Calculated properties

According to optB86b-vdW on r2SCAN geometries, Au diffusion by exchange with a vacancy in AlTi2C (space group P63/mmc, hexagonal) (on the Al sublattice, in a pair with one Al vacancy) (remark: the same calculation in r2SCAN missed its lab check) has an activation energy of diffusion at a fixed vacancy concentration of 0.68 eV.
At the RPBE on r2SCAN geometries level, Ga in an interstitial position in dinickel silicide (Ni2Si) (space group Pnma, orthorhombic) (remark: not checked against measurements; it pushes an atom of Si off its site) shows a solution energy (against bulk Ga) of 3.36 eV.
At the DFT (PBEsol) level, polar Pca2₁ HfO2 containing Gd on 6.25% of cation sites together with compensating O-site vacancies on 1.56% of O sites ((111)-oriented film at -2% epitaxial strain, biaxial, one Hf30Gd2O63 special quasirandom structure, uniform switching in which polar layers become spacers and vice versa) (remark: the same calculation in r2SCAN+rVV10 missed its lab check; real films switch at far lower fields) shows an intrinsic coercive field from the path's steepest slope (forward) of 6.9 MV/cm and an intrinsic coercive field from the path's steepest slope (backward) of 9.2 MV/cm.
According to r2SCAN+rVV10 on rev-vdW-DF2 geometries, an ordered monolayer of the alkyne C14H26 (R-C≡CH → RCC* + ½ H2, R = dodecyl) on bare Au(111) (4.58 molecules per nm², 1 per cell) (remark: this kind of calculation missed its lab check; such changes were mostly too negative; without the herringbone reconstruction) has a change in work function on coating of -2.18 eV.
At the HSE06 on r2SCAN geometries level, Si-doped BAs (F-43m, 3.12% of As sites substituted, 1.1×10²¹ cm⁻³) (periodically repeated neutral dopants, lattice constants fixed at the undoped r2SCAN values, no SOC) (remark: not checked against measurements) shows a band velocity relative to the undoped band's (corrected for the array's band folding, at the Fermi surface) of 0.99, a spectral weight kept by the unfolded band (at the Fermi surface) of 96 %, a share of the band on Si (at the Fermi surface) of 3.0 % and a share of the band on the replaced atom before doping (at the Fermi surface) of 1.7 %.
At the r2SCAN+rVV10//rev-vdW-DF2 level, NH2NH on the (110) surface of molybdenum precovered with 1.1 C6H6 species per nm² (in-plane cell area 1.75 nm²) (remark: the same calculation in rev-vdW-DF2 missed its lab check on clean surfaces; the clean surface's cell may differ in width) shows a change in adsorption energy from the clean surface (positive if weaker) of 0.11 eV.
At the r2SCAN meta-GGA level, an O atom (bonded to 2 Ga and 1 Zn; 3.00 Å from the defect) at an O vacancy with one H 4.1 Å away (charge -1; as H on metal; the missing O was bonded to 2 Ga and 1 Zn; the metals nearest to the vacant site are Zn at 1.3 Å, Ga at 1.4 Å, Ga at 2.5 Å, Ga at 3.3 Å and Ga at 3.7 Å) in amorphous ternary oxide containing gallium and zinc in a mole ratio of 2 to 1 (remark: such values missed their lab check; a learned potential made the glass; metals trap two of the electrons; includes a lasting rearrangement of the glass) shows a quadrupole coupling C_Q of ¹⁷O of 4.93 MHz and a field-gradient asymmetry η of 0.77.
At the r2SCAN molecular dynamics level, the recoil ejection of SiF from the surface of (110) face of silicon with F at a coverage of 9.6 nm⁻² substituting for H in an original termination of one H per outermost atom (SiF group with 3 Si–Si bonds to the solid and its Si at 1.34 Å below the outermost atom, launched as a whole with 8.71 eV along the outward normal, 1.25 nm² surface cell, T = 0 K, single trajectory) shows a rise of the SiF (at 8.89 fs) of 0.52 Å, a rise of the SiF (at 18.4 fs) of 1.03 Å, a rise of the SiF (at 29.08 fs) of 1.51 Å, a rise of the SiF (at 42.29 fs) of 2.01 Å, a rise of the SiF (at 58.42 fs) of 2.51 Å and a rise of the SiF (at 80.29 fs) of 3.01 Å.
According to r2SCAN+rVV10, the etch step F2(g) → F (on a further Ge and a further Si) + F (on the site's own Si), with the surface's Ge-Si parted (the first reaction of F2 near the Si-Ge dimer bond of (*GeH)(*Si)2SiH) on H-terminated Si0.5Ge0.5(100)-(2×1) with one H per dimer atom (at a site with one Si that starts bonded to H at 1.49, Si at 2.35, Si at 2.36 and Ge at 2.46 Å, 1.22 nm² cell) (remark: its k-points omit Γ, so the gap may be too wide; one random arrangement of the alloy) has a highest occupied level of the slab (before the step, relative to vacuum) of -5.06 eV and a lowest unoccupied level of the slab (before the step, relative to vacuum) of -3.38 eV.
At the r2SCAN meta-GGA level, a Zn atom (bonded to 4 O; 3.77 Å from the defect) at interstitial H (charge +1; as a hydroxyl; nearest metals Zn at 2.5 Å, In at 2.7 Å, Zn at 3.0 Å, Zn at 3.1 Å and Ga at 3.4 Å) in low-density non-crystalline InGaZnO4 (mass density 5.24 g/cm³) (remark: not checked against measurements; a learned potential made the glass; includes a lasting rearrangement of the glass; without the cell's charged background, about 0.2 eV higher per unit of positive charge; with the core hole its sign may differ) shows an initial-state Zn 1s binding-energy shift (relative to its element's mean in the defect-free film) of -0.26 eV and an initial-state Zn 1s binding-energy shift (relative to the same atom without the defect) of -0.22 eV.
At the HSE06 ΔSCF on r2SCAN+rVV10 geometries level, a C atom (in C2H6In; bonded to 3 H and In; C-In 2.17 Å) of the adsorbed product of the step O-H* + InMe3 → O-InMe2* + CH4 on hydroxylated bixbyite Y2O3(111) surface with 3.1 bridging OH groups per nm² (adsorption density 0.52 nm⁻²) (remark: its lab check passed, but had no case like this; the product may have lower forms) shows a core-level C 1s binding energy (from the vacuum level of the adsorbate-free surface, calibrated to one measured line) of 287.72 eV.
At the HSE06 ΔSCF on r2SCAN geometries level, a pair made of an Y-on-Al substitution and a Hf-on-Al substitution in α-aluminium oxide (space group R-3c, rhombohedral) (charge -1, atom: Hf with 6 O at 1.96 to 2.29 Å, part of the defect) (remark: such values missed their lab check, which had only other elements; the frozen core may make Hf's shifts 10 to 20% too large) shows a core-level Hf 4f binding-energy shift (relative to Hf on Al's site at charge +1) of -3.32 eV.
According to HSE06 on r2SCAN geometries, an O atom (bonded to 1 In, 2 Ga and 1 Zn; 3.89 Å from the defect) at an O vacancy (charge +2; the missing O was bonded to 2 Ga and 2 Zn; nearest metals Ga at 2.1 Å, Zn at 2.2 Å, Zn at 2.5 Å, Ga at 2.6 Å and Ga at 3.4 Å) in a-InGaZnO (In:Ga:Zn = 1:2:1) (remark: such values missed their lab check; a learned potential made the glass) has a quadrupole coupling C_Q of ¹⁷O of -2.41 MHz.
According to TASK, H_i close to the Si(001)–HfSiO4 boundary (0.2 Å into the amorphous HfSiO4 from interface 2, the lower (001) face of Si against HfSiO4, bonded to 2 Si at charge +1, bonded to 1 Si at charge -1) (remark: one site in one model; the same calculation in HSE06 missed its lab check) has a transition level above valence band of Si (+1/0) of 0.18 eV and a transition level above valence band of Si (0/-1) of 0.40 eV.
At the PBEsol on HSE06 geometries level, a pair made of an O monovacancy and an Al-on-Zr substitution in hafnium zirconate (HfZrO4) (space group Pc, monoclinic) (polar orthorhombic phase, Hf and Zr in alternate (001) planes, charge 0, spin 1/2, on the O site with 2 Hf and 2 Zr at a mean 2.19 Å, about C1 symmetry, nucleus: Zr with 6 O at 2.04 to 2.24 Å, with the most spin) shows a net spin on the atom (in its Voronoi cell) of 0.329 electrons.
According to harmonic transition-state theory on rev-vdW-DF2, BH2N(C(CH3)(NCH(CH3)2))(CH(CH3)2)* → BHN(C(CH3)(NCH(CH3)2))(CH(CH3)2)* + H* on Cu(111) (remark: this method missed its lab check on barriers) has a log10 of the reaction probability per collision from the gas (300 °C) of -2.3.